According to LDA, Cs2FeCdGe6N6 (Fm-3m, cubic) has an E_form of 0.53 eV per atom.

According to SCAN, Ta6CN5 (P2/m) (remark: doubtful: it includes the strain energy of another functional's geometry) has an E_form of -0.88 eV per atom.